Computed values

H/Si(111) at 1 ML coverage (one H atop each surface Si), band of the umbrella of CH3 bonded to C (3 modes per cell) at the reacting site after the step Si-H* + Hf(NEtMe)4 → Si-Hf(NEtMe)3* + HNEtMe, cell area 1.2 nm² / r2SCAN+rVV10 (remark: not checked against measurements; this method's intensities are noisy on Si and Ge, and weak ones by twofold or more; the product may have lower forms) / integrated IR absorption intensity per cell, polarised along the surface normal: 0.4 km/mol
α-cristobalite SiO2(101) with 4.9 single silanols per nm², band of the rock of CH3 bonded to O (6 modes per cell) at the reacting site after the step O-H* + Hf(OMe)4 → O-Hf(OMe)3* + MeOH, 1.6 nm² cell / rev-vdW-DF2 (remark: not checked against measurements; the product may have lower forms) / integrated IR absorption intensity per cell, polarised along the surface normal: 6.4 km/mol